{"compound": "OH-covered SiO2 (101) surface (α-cristobalite model) with 4.9 (Si-O)3Si-OH groups per nm²", "system": "etch step (*NH)3SiF + HF(g) + H2O(g) → (*NH)2SiF2 + *NH2 + H2O(g) (HF breaking the Si-N back bond, with H2O as the proton's relay; NH in place of three of the site's O neighbours), A = 1.63 nm² per surface cell", "method": "transition-state theory on RPBE//r2SCAN+rVV10", "remark": "r2SCAN+rVV10 missed its lab check on barriers; a lower path may exist", "log10 of the unimolecular rate constant in s⁻¹ at 25 °C, adsorbed state to transition state": -12.3, "log10 of the unimolecular rate constant in s⁻¹ at 250 °C, adsorbed state to transition state": -2.2, "log10 of the unimolecular rate constant in s⁻¹ at 600 °C, adsorbed state to transition state": 3.2}
{"compound": "AuAl", "space_group": "P21/m", "system": "off-center Cl on Au's site, the 2e Au site whose nearest neighbor is Al at 2.59 Å, cell with β = 92°", "method": "RPBE + defect scattering theory", "remark": "not checked against measurements", "orientationally averaged specific residual resistivity (dilute limit) [μΩ cm per at.%]": 21.5}
{"compound": "amorphous indium gallium zinc oxide with an atomic ratio of In:Ga:Zn = 10:1:1", "system": "Ga atom (neighbours O at 1.83, 1.84, 1.85 and 1.88 Å; nearest metal In at 3.20 Å), non-defective cell, melt-quench realization 4", "method": "r2SCAN", "remark": "not checked against measurements; a learned potential made the glass", "initial-state Ga 1s core-level binding energy shift relative to the Ga average in the defect-free film [eV]": 0.31}
{"compound": "N on O's site in amorphous In-Ga-Zn oxide (In:Ga:Zn = 2:1:2)", "system": "at an O site originally bonded to Zn at 1.93 Å, Zn at 1.93 Å, In at 2.16 Å, In at 2.22 Å", "method": "r2SCAN", "remark": "a learned potential made the glass; not checked against measurements, and a related check on crystals missed; one site in one model", "ΔE for filling V_O with ½N2 (q = 0 → -1, EF = E_CBM, negative if favorable) [eV]": 0.19, "ΔE for filling V_O with ½N2 (q = +2 → -1, EF = E_CBM, negative if favorable) [eV]": 0.41}
{"compound": "reaction Co(tmeda)Cl2* → CoCl2* + tmeda* on Si-terminated CoSi2(111)", "system": "tmeda: tetramethylethylenediamine", "method": "harmonic transition-state theory on optB88-vdW//rev-vdW-DF2", "remark": "the same calculation in rev-vdW-DF2 missed its lab check on barriers; the barrier may be far too high, as the path may not begin at the reactant's lowest pose; only an estimate, as no saddle converged", "log10(kf/s⁻¹) at 200 °C": 6.5, "log10(kf/s⁻¹) at 300 °C": 7.3, "log10(kf/s⁻¹) at 400 °C": 7.9, "log₁₀(k_−1/s⁻¹), reverse step, per site with θ = 1 for each reacting adsorbate, T = 300 °C": 1.6, "log10 of the reactive uptake coefficient per gas-surface collision at T = 300 °C": 0.0}
{"compound": "substitutional S on the W site of freestanding single-layer Janus WSSe (2H phase)", "method": "r2SCAN+rVV10", "remark": "such values missed their lab check", "(+/0) thermodynamic transition level above the valence band edge [eV]": 0.04, "(+/0) thermodynamic transition level below the conduction band edge [eV]": 1.81, "(+1/0) transition level referenced to vacuum [eV]": -5.63, "(0/-) thermodynamic transition level above the valence band edge [eV]": 1.34, "(0/-) thermodynamic transition level below the conduction band edge [eV]": 0.51, "(0/-1) transition level referenced to vacuum [eV]": -4.33}
{"compound": "Ru(0001) with 1 ML of H in fcc sites", "system": "C atom (in C11H24HfN3, which has no bond to the surface; bonded to H, 2 C and Hf; one of 5 alike) of reacted HfCp(NMe2)3 (turned into C11H24HfN3 (with H from the slab, with no bond to the surface)), coverage = 0.99/nm2", "method": "r2SCAN ΔSCF on r2SCAN+rVV10 geometries", "remark": "not checked against measurements; other products may be lower; the hole is probably overscreened in this small cell; a charge-transfer final state, so the main line may lie higher", "core-level C 1s binding-energy shift (relative to C bonded to H, 2 C and Hf in gaseous HfCp(NMe2)3, after adding the adsorbate-free surface's work function) [eV]": 0.82, "final-state (screening) part of the C 1s shift (relative to C bonded to H, 2 C and Hf in gaseous HfCp(NMe2)3, after adding the adsorbate-free surface's work function) [eV]": -1.50}
{"compound": "the gas-phase dissociation TaCl4(O2CH) → TaCl3(O2CH) + Cl", "method": "B2GP-PLYP-D3(BJ)//ωB97X-D3(BJ)", "remark": "not checked against measurements", "0 K bond dissociation energy [eV]": 3.97}